First-principles data

crystal	space group	theory	mean atomic volume [Å³/atom]
LaPtGa2	Cmmm, orthorhombic	r2SCAN meta-GGA	21.3